{"formula": "Fe₄Co₈Ga₃Ge", "sg": "R3̄m, rhombohedral", "xc": "r²SCAN+DMFT at 600 K with a fixed double counting", "change in resistivity ρ on lowering the assumed scattering rate from Γ to Γ/10 [%]": 8, "paramagnetic PF (DMFT, 600 K) [μW/(cm K²)]": 3.2, "paramagnetic DMFT electronic thermal conductivity at 600 K [W/mK]": 8.8}
{"formula": "Nd2CoOs3", "sg": "R-3m", "xc": "r²SCAN+DMFT at 600 K with a fixed double counting", "change in resistivity ρ on lowering the assumed scattering rate from Γ to Γ/10 [%]": 82}
{"formula": "Co₇Ga₃", "sg": "C2/m, monoclinic", "xc": "r²SCAN+DMFT at 600 K with a fixed double counting", "change in resistivity ρ on lowering the assumed scattering rate from Γ to Γ/10 [%]": 11, "paramagnetic DMFT electronic thermal conductivity at 600 K [W/mK]": 10.1}
{"formula": "Fe₄CoSi", "sg": "P4/mmm, tetragonal", "xc": "r²SCAN+DMFT at 600 K with a fixed double counting", "change in resistivity ρ on lowering the assumed scattering rate from Γ to Γ/10 [%]": 8, "paramagnetic PF (DMFT, 600 K) [μW/(cm K²)]": 0.3, "paramagnetic DMFT electronic thermal conductivity at 600 K [W/mK]": 11.8}